Simulation summary

According to r2SCAN+rVV10, orthorhombic beryllium selenate (BeSeO4) in C222_1 has an average volume per atom of 11.9 Å^3/atom.
At the r2SCAN level, rhombohedral indium molybdenum oxide In6MoO12 in R-3 shows a D_calc of 6.98 g/cm3, an energy above the lowest-energy combination of other phases of 78 meV atom⁻¹ and a cohesive energy of the solid of 4.68 eV atom⁻¹.
According to r2SCAN, orthorhombic Ge13Se3 (010) in Cmcm has a valence band maximum below the vacuum level of 4.59 eV.
According to phonons alone in r2SCAN, at 300 K, tetragonal CoNiBe2 intermetallic in P4/mmm has an electronic mean free path ℓ at T = 300 K from r²SCAN, with any spin–orbit coupling correction included of 15.7 nm and an intrinsic (phonon-limited) resistivity ρ at 300 K of 6.51 μΩ cm.
At the r2SCAN level, tetragonal BeZnSi2P4 in I-4 shows a D_calc of 2.97 g/cm3, an energy above the lowest-energy combination of other phases of 10 meV atom⁻¹ and a cohesive energy of the solid of 3.94 eV atom⁻¹.
According to r2SCAN, the (010) surface of SnGeSi2 in I212121 has a γ_surf of 1.06 J m⁻².
At the r2SCAN level, SrCu2InSn in P4/nmm shows a formation energy of -0.26 eV atom⁻¹.
At the r2SCAN level, fluorite-type nickel disilicide (110) (NSP calculation) shows a workfunction of 4.61 eV. Measurements on NiSi2 (Fm-3m) find a work function of 5.03 eV.
At the r2SCANh level, DyLuS3 in Pnma (no spin) (remark: 4f levels left out) shows a computed minimum direct band gap of 3.46 eV.
According to r2SCANh, orthorhombic lithium zinc tantalum oxide LiZnTaO4 in Imma has a high-frequency dielectric constant ε∞ of 3.92, a lowest optical phonon frequency at Γ of 36 cm⁻¹ and a highest Γ-point phonon frequency including LO–TO splitting of 820 cm⁻¹.
At the r2SCAN+rVV10 level, HgIn2Te3Se in P212121 shows a computed band gap of 0.53 eV.
At the Boltzmann equation in PET-OMat, on a structure that the potential relaxed and DFT didn't level, CsLiV2Si4O12 in C2/m (temperature: 300) shows an avg. phonon linewidth/frequency (300 K, BTE, ML potential) of 1.44 %, a proportion of lattice thermal conductivity due to interband phonon tunnelling at 300 K (Boltzmann transport, machine-learned interatomic potential) of 6.88 %, a proportion of heat-carrying phonon scattering due to 4-phonon interactions at 300 K (Peierls-Boltzmann equation, machine-learning force field) of 6.2 % and a mean free path above which phonons carry half of the heat at 300 K (Boltzmann transport, machine-learned potential) of 13.7 nm.
At the r2SCAN+rVV10 level, Ba2AgAs in Fm-3m shows a magnetic moment of 0.00 μB/atom.
According to r2SCAN, BiIr3S6 in P-31c has an average volume per atom of 21.4 Å^3/atom.
According to r2SCAN, ScNb3O6 in R32 has a magnetic moment of 0.00 μB/atom.
At the PBE0 level, ErBO3 in P-1 (remark: 4f levels left out) shows a computed band gap of 7.67 eV.
According to HSE06, orthorhombic BaGe2PN5 in Pna2_1 has a computed minimum direct band gap of 3.29 eV.
At the a model fitted to full electron-phonon transport (PBEsol, on bands fitted to HSE06's) level, tetragonal magnesium hydride (carriers: electrons) shows an optimized power factor S²σ for electron doping (directional mean, model calibrated on full matrix elements) of 23 μW/(cm K²).
According to r2SCAN, tetragonal Na3Li(N3)4 in P422 has a formation energy of -0.09 eV atom⁻¹.
According to PBEsol, the (010) surface of NbTeSe in Imm2 has a workfunction of 5.33 eV.
At the HSE06 level, As2Se2S in C2/m shows a computed minimum direct band gap of 1.28 eV and a computed Eg^SOC of 1.09 eV. Experiment gives As2Se2S (amorphous) an optical gap of 1.62 eV (298 K, glass; edge at 15% transmission, 0.178 cm thick (absorption about 8 cm-1), optical transmission).
According to Boltzmann equation in PET-MAD, on a structure that the potential relaxed and DFT didn't, MgZn3O4 in P-43m (temperature: 300, grain: 20) has a MLIP-BTE ⟨κ_lat⟩ at 300 K of 38.75 W/m·K, a κph at 300 K along the most thermally conductive direction, from the BTE using a machine learning potential (MLP) of 38.75 W/m·K, a lattice contribution to the thermal conductivity at 300 K, minimized over direction (Boltzmann equation, ML interatomic potential) of 38.75 W/m·K, a ratio of κL along the most conductive direction to that along the least conductive at 300 K (Boltzmann transport, ML interatomic potential) of 1.00, an average lattice thermal conductivity without isotope scattering at 300 K from the Boltzmann transport equation with a machine-learned interatomic potential of 42.32 W/m·K and an avg. phonon linewidth/frequency (300 K, BTE, ML potential) of 0.95 %.
At the r2SCAN level, orthorhombic BeSiO3 in Aem2 shows a computed band gap of 6.40 eV.
At the HSE06 level, trigonal Cd2AsI in P3m1 shows a computed minimum direct band gap of 0.53 eV and a computed Eg^SOC of 0.42 eV.
According to r2SCAN+rVV10, zinc-blende LiF in F-43m has a D_calc of 2.21 g/cm3, an energy above the lowest-energy combination of other phases of 56 meV atom⁻¹ and a cohesive energy of the solid of 4.40 eV atom⁻¹. In the lab, LiF (NaCl type, Fm-3m) shows a cohesive energy of 4.42 eV per atom. In the lab, LiF (phase not stated) shows a density of 2.64 g/cm³ (single crystal, 4 K).
According to r2SCAN+rVV10, tetragonal NaSrHgBi intermetallic in P4/nmm has a magnetic moment of 0.00 μB/atom.
According to r2SCAN+rVV10, rhombohedral Sc3In3Te4I4 in R3m has a D_calc of 5.05 g/cm3, an energy above the lowest-energy combination of other phases of 167 meV atom⁻¹ and a cohesive energy of the solid of 3.50 eV atom⁻¹.
According to HSE06, tetragonal HgSn2Ge4SiAs2 in I-4m2 has a computed band gap of 0.00 eV.
At the r2SCAN level, rhombohedral lutetium protactinium oxide LuPaO4 in R-3m shows a formation energy of -3.96 eV atom⁻¹.
At the r2SCAN level, the (110) face of monoclinic Zr8Re intermetallic in C2/m shows a workfunction of 3.33 eV.
At the r2SCAN level, Ca8Mg2NiPt in Imm2 shows a magnetic moment of 0.00 μB/atom.
At the Boltzmann equation in r2SCAN+rVV10 level, cubic magnesium cadmium selenide MgCd3Se4 in P-43m shows a wave-like tunneling fraction of the lattice thermal conductivity at 300 K from the Boltzmann transport equation with r2SCAN of 3.39 %, a lattice thermal conductivity anisotropy ratio κ_max/κ_min at 300 K (BTE, r2SCAN) of 1.00, a smallest principal value of the lattice thermal conductivity tensor at 300 K from the Boltzmann transport equation with r²SCAN of 4.73 W/m·K, an average phonon broadening relative to mode frequency at 300 K from the BTE with the r2SCAN functional of 1.88 % and a κl,avg (300 K, phonon BTE, r2SCAN) of 4.73 W/m·K.